Simulation summary

According to transition-state theory on rev-vdW-DF2//r2SCAN+rVV10, the reaction Hf(NMe2)4 → Hf(NMe2)3* + NMe2* (Hf(NMe2)4 = tetrakis(dimethylamido)hafnium) at a full inhibitor layer of phenylphosphonic acid (bound by PhPO3H2 → PC6H6O3* + ½ H2; 2.0 per nm²) on bare W(110) surface (1.48 nm² cell, gas at 10 Pa) (remark: not checked against measurements; from a constrained structure, not a true saddle; with estimated vibrations) has a log10 of the rate constant of the reaction from the adsorbed state in s⁻¹ (250 °C) of -14.0.

According to transition-state theory on r2SCAN+rVV10, the reaction HfCl4 → HfCl3* + Cl* on monoclinic HfO2(001) (aminated, bridging NH2: 3.8 nm⁻², bridging OH: 3.8 nm⁻²) (1.06 nm² cell, gas at 10 Pa) (remark: this method missed its lab check on sticking probabilities; a lower path may exist; the product can fall back, so it assumes a further step that takes 1 s; the slab has a lower form; with estimated vibrations) has a log10 of the net rate per site in s⁻¹, ignoring competing reactions (150 °C) of -7.4, a log10 of the net rate per site in s⁻¹, ignoring competing reactions (250 °C) of -5.4, a log10 of the net rate per site in s⁻¹, ignoring competing reactions (350 °C) of -4.6 and a log10 of the net rate per site in s⁻¹, ignoring competing reactions (450 °C) of -4.0.

At the transition-state theory on rev-vdW-DF2//r2SCAN+rVV10 level, the reaction Hf(MeCp)2Me(OMe) → Hf(MeCp)2(OMe)* + Me* (opening one of the surface's Si-O bonds; Hf(MeCp)2Me(OMe) = methoxo(methyl)bis(methylcyclopentadienyl)hafnium) on dried non-crystalline SiO2 featuring exposed, strained Si sites and free OH groups at an areal density of 1.4 nm⁻² (1.45 nm² cell, gas at 10 Pa) (remark: this method missed its lab check on sticking probabilities; a higher saddle may lie on the way; one patch of a glass that a learned potential made; the slab has a lower form) shows a Arrhenius activation energy of the reaction from the adsorbed state (250 °C) of 0.78 eV, a log10 of the rate constant of the reaction from the adsorbed state in s⁻¹ (250 °C) of 5.4, a log10 of the reverse rate constant in s⁻¹ (250 °C) of -9.7 and a log10 of the reaction probability per collision (250 °C) of -0.7.

At the r2SCAN+rVV10 level, the reaction C4H10N* + H2 → BuNH2 + H* at a full inhibitor layer of butylamine (bound by BuNH2 → C4H10N* + ½ H2; 5.6 per nm²) on pristine (100) surface of TiN (1.78 nm² cell) shows a H-N distance at the transition state (a bond that the reaction forms) of 1.57 Å, a H-H distance at the transition state (a bond that the reaction breaks) of 0.87 Å and a lower bound on the transition state's imaginary frequency of 490 cm-1.

According to transition-state theory on rev-vdW-DF2//r2SCAN+rVV10, the reaction C3H7O* + H2O → iPrOH + OH* at a full inhibitor layer of isopropanol (bound by iPrOH → C3H7O* + ½ H2; 3.8 per nm²) on bare Ru(0001) (1.57 nm² cell, gas at 10 Pa) (remark: r2SCAN+rVV10 missed its lab check on layers' densities and losses; a lower path may exist; a structure isn't fully relaxed; includes a rearrangement of the surface) has a Arrhenius activation energy of the reaction from the adsorbed state (250 °C) of 0.63 eV and a log10 of the rate constant of the reaction from the adsorbed state in s⁻¹ (250 °C) of 7.1.

At the r2SCAN+rVV10 level, the reaction [C6H6N]* + TiBr4 → Br* + [C6H6N]TiBr3 at a full inhibitor layer of aniline (bound by aniline → C6H6N* + ½ H2; 5.4 per nm²), less one molecule per cell, on bare Cu(111) surface (1.48 nm² cell) (remark: not checked against measurements) shows a reaction energy (from the separated reactants to the separated products) of -0.71 eV.